Formula; Space group; Case; Method; Remark; Result
InGa₂Al₂Sb₅; R3m; -; PET-MAD-S 1.6 (machine-learned potential); -; ΔE_f -0.23 eV per atom
HfN; P6₃/mmc; uniaxial strain ε = +3.6% along [0001]; DFT-r2SCAN; without LO-TO splitting; highest phonon wavenumber at q = 0 (without LO–TO splitting) 584 cm-1
SnPt₂S₆; P3̄1m; (0001) in-plane biaxial strain of -2%; HSE06@PBE; -; computed energy gap 1.83 eV
PbZnS₂; P3m1; -; HSE06@PBE; -; computed direct band gap 2.127 eV